Calculated properties

| formula | space group | system | method | remark | result |
|---|---|---|---|---|---|
| monoclinic CrBaF5 | C2/c | - | hybrid DFT (HSE06) | - | highest Cr on-site moment magnitude within atom-centered spheres 2.40 μB |
| orthorhombic ordered Mg0.5Zn0.5Te | Pmc21 | - | r2SCAN+rVV10 | - | electron mass parallel to the a-axis 0.14 m0; effective mass of electrons along the crystallographic c axis 0.22 m0; electron effective mass m_e* along the b direction 0.24 m0 |
| NiRhPt | I4mm | - | DFT (r2SCAN) | - | magnetic moment per atom 0.76 μB per atom |
| tetragonal Zn5HfY4 | P4/mmm | - | DFT (r2SCAN) | - | color coordinate L* 76; a* value -1; color parameter b* 0.00; C* (CIELAB color) 1 |
| trigonal Pb2CaBa3O6 | P-3m1 | - | DFT (r2SCAN) | - | d_NN(Pb–O) 2.14 Å; d_NN(Ca–O) 2.30 Å; d_NN(Ba–O) 2.76 Å |
| tetragonal SnCa4As | P4/mmm | - | DFT (r2SCAN) | - | heat of formation -0.91 eV atom⁻¹ |
| monoclinic Ca2SrBa8 | C2/m | - | DFT (r2SCAN) | - | magnetic moment per atom 0.01 μB per atom |
| orthorhombic ordered BaGa0.25Al0.75 | Pmm2 | - | DFT (r2SCAN) | - | μ_0M 0.091 T; spin polarization at the Fermi level -6 % |
| BaNdFe2O5 | Pmma | - | DFT (r2SCAN) | - | Néel temperature excluding 4f moments 314 K; molecular-field ordering temperature without the contribution of the 4f moments 545 K; Curie–Weiss temperature excluding 4f moments -448 K; magnon bandwidth W 76 meV; max. magnon speed 29 km/s |
| Sc6InAl | P4/mmm | - | DFT (r2SCAN) | - | ⟨ε_2^inter⟩ (800–2500 nm) 35 |
| tetragonal Sn4Au3PdBa2 | P-4m2 | 119Sn nuclear gamma resonance (NGR) spectrum | DFT (r2SCAN) | - | average Mössbauer isomer shift (IS) referenced to CaSnO3 or SnO2 2.05 mm/s |
| monoclinic Tl5RbCl6 | C2/m | - | r2SCAN with spin–orbit coupling | - | energy separation of the spin-split valence bands 0.00 meV; valence-band spin-splitting coefficient α 0.00 eV Å; conduction band spin-splitting energy 0.00 meV; spin-splitting coefficient α for conduction electrons 0.00 eV Å |
| tetragonal AgTiZr2C | P4/mmm | - | DFT (r2SCAN) | - | reflectivity for light of wavelength 450 nm 50 %; reflectivity for light of wavelength 550 nm 49 %; reflectivity for light of wavelength 633 nm 45 %; reflectivity for light of wavelength 650 nm 45 % |
| orthorhombic Zn2AuHf | Cmcm | - | DFT (r2SCAN) | - | Hf 5d contribution to N(E_F) in states per eV per Hf atom 0.98; Au 5d contribution to N(E_F) in states per eV per Au atom 0.071; Zn 3d contribution to N(E_F) in states per eV per Zn atom 0.012 |
| Na3MnRh2S6 | C2/m | - | DFT (r2SCAN) | - | splitting between the top valence band and the next same-spin band 0.44 eV |
| tetragonal GaMn2Zr3 | P4/mmm | - | DFT (r2SCAN) | - | Zr 4d contribution to N(E_F) in states per eV per Zr atom 0.77; Mn 3d contribution to N(E_F) in states per eV per Mn atom 0.27; Ga 4s contribution to N(E_F) in states per eV per Ga atom 0.015; Ga 4p contribution to N(E_F) in states per eV per Ga atom 0.12 |
| cubic ZnCuPtNb | F-43m | - | DFT (r2SCAN) | - | electronic density of states at the Fermi level N(E_F) 0.21 per eV per atom |
| Mg2FeRh4Sn | P4/mmm | - | DFT (r2SCAN) | - | magnetic moment per atom 0.58 μB per atom |
| orthorhombic PaPtRbTe3 | Cmcm | - | r2SCAN+rVV10 | - | d_NN(Pt–Te) 2.67 Å; d_NN(Pa–Te) 2.98 Å; d_NN(Rb–Te) 3.60 Å |
| trigonal Sn2AuRh | P-3m1 | - | DFT (r2SCAN) | metallic, and in good metals electrons carry most of the heat | Wiedemann–Franz electronic thermal conductivity at 300 K 60 W/(m K); Pugh's ratio B/G 3.07; longitudinal wave speed c_L 3.97 km/s; shear sound velocity 1.89 km/s; average speed of sound 2.13 km/s; Debye temperature 231 K; minimum lattice thermal conductivity 0.57 W/(m K) |
| Sb3Te2S2 | C2/m | - | r2SCAN+rVV10 | - | color coordinate L* 79; a* value 5; color parameter b* -4; C* (CIELAB color) 7 |
| tetragonal Ga2AgY2 | P4/mbm | - | DFT (r2SCAN) | - | unscreened intraband plasma energy 3.63 eV; smallest principal Drude plasma energy ħω_p 3.55 eV; lowest volume plasmon energy E_p 13.27 eV; −Re(ε)/Im(ε) at a wavelength of 633 nm 0.28; absorptance averaged over the solar spectrum in the opaque limit 43 %; daylight transmittance of a 10 nm film 37 % |
| CmFePO | P4/nmm | - | DFT (r2SCAN) | - | Drude plasma frequency 0.47 eV; Fermi-surface rms average of v_F 2.20 ×10⁵ m/s; λ × ρ_0 564 ×10⁻¹⁶ Ω m²; ħω_p,min 0.08 eV; maximum plasma energy ħω_p 0.57 eV; ρλ product along the best axis 383 ×10⁻¹⁶ Ω m² |
| tetragonal InZr2Sb3 | P-4m2 | - | hybrid DFT (HSE06) | - | calculated electronic band gap 0.00 eV |
| monoclinic VNbBa2S6 | C2/m | - | DFT (r2SCAN) | - | dE_g/dP -46.0 meV/GPa; calculated volume deformation potential of the band gap a_V 2.65 eV; calculated hydrostatic deformation potential of the lowest direct gap (dE/d ln V) 2.23 eV; logarithmic derivative of the magnetic moment with respect to volume 0.76; bulk modulus 57.7 GPa |
| tetragonal Zn8Cu4Mg | I4/mmm | - | DFT (r2SCAN) | - | Cu 3d contribution to N(E_F) in states per eV per Cu atom 0.041; Zn 3d contribution to N(E_F) in states per eV per Zn atom 0.004 |
| inverse perovskite InTb3N | - | - | DFT (r2SCAN) | - | V_zz(In) 0.00 ×10²¹ V/m²; V_zz(N) 0.00 ×10²¹ V/m² |
| orthorhombic AlPdRbF6 | Pnma | - | r2SCAN shifted to the HSE06 gap | - | refractive index along the a axis at 589 nm 1.54; real part of the refractive index for E ∥ b at 589 nm 1.50; refractive index n_c at 589 nm 1.50 |
| orthorhombic RhF3 | Pnma | - | r2SCAN shifted to the HSE06 gap | - | refractive index along the a axis at 589 nm 2.21; real part of the refractive index for E ∥ b at 589 nm 2.18; refractive index n_c at 589 nm 2.16 |
| orthorhombic Al4Pt4Sr3 | Cmcm | - | DFT (r2SCAN) | - | Drude plasma frequency 2.92 eV; Fermi-surface rms average of v_F 3.90 ×10⁵ m/s; λ × ρ_0 24.7 ×10⁻¹⁶ Ω m²; ħω_p,min 2.59 eV; maximum plasma energy ħω_p 3.11 eV; ρλ product along the best axis 22.4 ×10⁻¹⁶ Ω m² |
| C14H13BrCl2N2O2PtS | P-1 | - | r2SCAN+rVV10 | - | absolute value of the nuclear quadrupole coupling constant of bromine 534 MHz; highest pure quadrupole resonance frequency of bromine 268 MHz |
| orthorhombic Pt4Ca3Ge4 | Immm | - | DFT (r2SCAN) | - | ⟨ε_2^inter⟩ (800–2500 nm) 22 |